Within optB88-vdW//rev-vdW-DF2, Ni(CH2CHCH2)Cp adsorbed on Al/Ni-terminated NiAl(110) precovered with 3.0 (Cp) per nm² (slab area 1.64 × 10⁻¹⁴ cm² per cell) (remark: the same calculation in rev-vdW-DF2 missed its lab check on clean surfaces; the clean surface's cell may differ in width) is found to have a shift in adsorption energy vs. the clean surface (positive if weaker) of -0.02 eV.
One NH3 molecule in SiOₓ glass (x = 1.5, simulated as Si₄₄O₆₆) (at one cell's bottleneck, in a ring of 7 Si and 5 O atoms, centred 1.57 Å from the nearest atom of the undisturbed glass, closest contact H to O 1.80 Å) was studied in r2SCAN on r2SCAN+rVV10 geometries (remark: not checked against measurements; the glass is a bond-switching model; for the intact gas, which may also react with the glass; a lower path may be missing), where its overall permeation barrier along the optimal minimum-energy path (MEP) through the glass, referenced to the isolated gas species equals 1.11 eV and its activation energy for diffusion, from the most stable site to the top of the easiest path through the glass equals 1.53 eV.
Within PBEsol on r2SCAN+rVV10 geometries, a shorted capacitor of polar (Pca21) Hf0.5Zr0.5O2 (001) between Mo(110) electrodes (8 cation planes thick, ordered alloy, bcc Mo strained to fit the film, abrupt single-domain model, polarization counted from cubic fluorite, with Zn in place of all the outermost cations and 1 O removed for each outermost cation at its top interface, polarized away from the top interface) (remark: not checked against measurements) is found to have an n-type Schottky barrier shift at the top interface with respect to the stoichiometric case of 0.78 eV.
Within rev-vdW-DF2, SiH₃(NiPr₂)(ads) on clean Al(111) (non-dissociative adsorption, θ = 0.91 nm⁻²) (remark: the same calculation in r2SCAN+rVV10 missed its lab check) is found to have an adsorption energy, defined as E(adsorbate/surface) − E(surface) − E(free adsorbate) of -0.55 eV.
Within B2GP-PLYP-D3(BJ)//ωB97X-D3(BJ), the gas-phase dissociative ionization e⁻ + Pd(MeCp)(allyl) → Pd(MeCp) + allyl⁺ + 2 e⁻ (remark: not checked against measurements) is found to have a thermochemical threshold at 0 K of 11.36 eV.
One impact of a neutral 50 eV Ar atom on α-quartz SiO₂(0001) (9.7 geminal silanols per nm²) with 9.7 OH per nm² replaced by F (impinging normally, impact parameters 1.19 Å (F, 1.3 Å above the top) and 1.39 Å (Si, at the top), slab 0 K) was studied in r2SCAN molecular dynamics (remark: not checked against measurements; one trajectory, not a mean), where its exit energy of the reflected Ar equals 2.34 eV, its ratio of outgoing to incoming kinetic energy for scattered argon equals 4.7 %, its exit angle of the scattered Ar from the surface normal equals 11 ° and its angular deflection of the scattered argon from its initial direction equals 169 °.
interstitial H near the interface of amorphous Al2O3 on ZnO(11-20) (1.9 Å into the amorphous Al2O3 from interface 1, bonded to 1 O at charge +1, bonded to 1 Al at charge -1) was studied in HSE06 (remark: one site in one model; a metastable level; this method missed its lab check), where its (0/-1) charge transition level above the VBM of ZnO equals 1.71 eV, its E_CBM(ZnO) − ε(0/-1) equals 0.82 eV, its ε(0/-1) − E_VBM, a-Al₂O₃ equals 1.55 eV and its (0/-1) charge transition level below the CBM of amorphous Al₂O₃ equals 3.89 eV.
SiH(CH₃)₃* → Si(CH₃)₃* + H* on Ru(0001) precovered with 5.9 Cl/nm² (slab area 1.02 × 10⁻¹⁴ cm² per cell) was studied in harmonic transition-state theory on r2SCAN+rVV10//rev-vdW-DF2 (remark: the same calculation in rev-vdW-DF2 missed its lab check on clean surfaces' barriers; any barrier to entering the layer is left out; may be too fast, as any rise to the separated fragments isn't counted), where its log10(s_r) at 300 °C, with s_r the reactive sticking coefficient without blocking by the layer equals -0.1.
Within rev-vdW-DF2, SiH₃CH₃* → CH₃* + SiH₃* on the (100) face of CoSi, Co/Si-terminated, with 1.3 iPr-amd nm⁻² preadsorbed (1.56 nm² cell, iPr-amd: N,N'-diisopropylacetamidinate) (remark: not checked against measurements; it may split as it lands) is found to have a surface reaction energy ΔE, each adsorbate in its own cell of -0.19 eV.
A C atom (in C4H10Al; bonded to 2 H, C and Al; one of 2 alike) of reacted AlEt3 (split into C4H10AlF (with F from the slab, on F) and C2H5 (on Si)) on β-Si₃N₄ (0001) surface holding 6.0 F atoms and 6.0 NH species per nm² (0.67 nm⁻² coverage) was studied in r2SCAN on r2SCAN+rVV10 geometries (remark: other products may be lower), where its Bader atomic charge q(C) in the electronic ground state equals -0.65 e, its Bader charge on C in the core-hole state, including the charge of the hole equals -1.32 e, its Bader electron gain ΔN of the adsorbate in response to core ionization (overestimates the transferred charge) equals 0.09 and its full span of initial-state C 1s XPS shifts within the set of like atoms (highest − lowest) equals 0.12 eV.
A Ga atom (bonded to 3 O at 1.81 to 1.91 Å and 1 Ga at 2.44 Å; 2.2 Å from the defect's centre; 6.6 Å into the amorphous InGa3Zn2O8 from the other interface) at an O vacancy with added 2 H (charge +2; 5.9 Å into the amorphous InGa3Zn2O8 from the interface) in a stack of amorphous InGa₃Zn₂O₈ capped with amorphous HfO₂ was studied in HSE06 ΔSCF (remark: atoms' shifts narrowly missed their lab check; one small model of the interface; includes a wider rearrangement of the stack; atoms move off their sites; the passivant doesn't stay bonded at the defect), where its defect-induced shift in the Ga 2p binding energy of the same atom equals -0.27 eV.
Within LAK on r2SCAN geometries, an O atom (bonded to 2 Ga and 1 Zn; 3.43 Å from the defect) at an O vacancy (charge +2; the missing O was bonded to 2 Ga and 1 Zn; nearest metals Zn at 2.6 Å, Ga at 2.9 Å, Ga at 3.0 Å, Zn at 3.1 Å and Zn at 3.2 Å) in amorphous mixed oxide of indium, gallium and zinc in the atomic proportions 1:1:2 (remark: such values missed their lab check; a learned potential made the glass; includes a lasting rearrangement of the glass) is found to have a ¹⁷O NMR quadrupolar coupling parameter C_Q of 5.90 MHz.
Interstitial S in Ni2Al3 (P-3m1) (most stable site, S takes a site of Ni and pushes that atom out, S next to 7 Al, host Ni displaced off the lattice sites) was studied in r2SCAN, where its S LVM energy (lowest of 3 modes, fixed host) equals 22 meV, its S LVM energy (middle of 3 modes, fixed host) equals 22 meV and its highest vibrational mode energy ħω of S (host atoms fixed) equals 41 meV.
the hydrolysis of the Si-Si bond in SiH₂(SiH₃)-SiH₃ (a cluster model of silicon) in aqueous solution (pure water, 2 explicit water molecules added, direct adduct-free alternative to the lowest pathway identified) was studied in r2SCAN-D4/SMD//B3LYP-D4 (remark: this method missed its lab check; rough, as a constrained structure stands in for a saddle), where its activation free energy at 25 °C (largest rise from the reactants or any earlier minimum) equals 159.5 kJ mol⁻¹.
A Br-on-O substitution (BrO) in c-In₂O₃ (charge +2, spin 1/2, about C1 symmetry, nucleus: O with 4 In at 2.27 to 2.54 Å and 1 Br at 2.36 Å, with the most spin) was studied in PBEsol on HSE06 geometries, where its isotropic ¹⁷O HFCC equals -41.9 MHz, its electron–nuclear dipolar coupling constant T for ¹⁷O (A∥ = A_iso + 2T) equals -74.3 MHz, its ¹⁷O quadrupolar coupling constant C_Q equals -7.13 MHz and its atomic spin population (Voronoi partitioning) equals 0.475 electrons.
calcium-doped wurtzite ZnO (8.33% of cation sites) (ε = 0% (biaxial), (0001) film, Zn₄₄Ca₄O₄₈ SQS supercell, collective wurtzite-to-wurtzite inversion via the layered-hexagonal geometry) was studied in r2SCAN (remark: the same calculation in r2SCAN+rVV10 missed its lab check; real films switch at far lower fields), where its E_c,int from the path's maximum slope, forward direction equals 26.1 MV/cm and its ideal coercive field from the steepest point of the switching energy profile, backward equals 26.1 MV/cm.